DFT results

[r2SCAN+rVV10] C3H9NO3S in P212121: mean Bader charge on carbon atoms = 0.13 e, mean Bader charge on hydrogen atoms = 0.18 e, mean Bader charge on oxygen atoms = -1.42 e, mean Bader charge on nitrogen atoms = -1.11 e, mean Bader charge on sulfur atoms = 3.39 e
[r2SCAN+rVV10] Ag1 Cl1 I1 in C2/m, No. 12: spectral reflectance R(λ) at 450 nm = 30 %, spectral reflectance R(λ) at 550 nm = 40 %, spectral reflectance R(λ) at 633 nm = 47 %, spectral reflectance R(λ) at 650 nm = 47 %
[r2SCAN] Mo5SiP2 in Immm: electric field gradient (EFG) Vzz at silicon nuclei = -2.58 ×10²¹ V/m², asymmetry parameter of the electric field gradient at Si = 0.21, electric field gradient (EFG) Vzz at phosphorus nuclei = 2.11 ×10²¹ V/m², asymmetry parameter of the electric field gradient at P = 0.28
[r2SCAN] HgZn3O4 in Pmn21: energy spacing of the two uppermost valence bands = 0.00 eV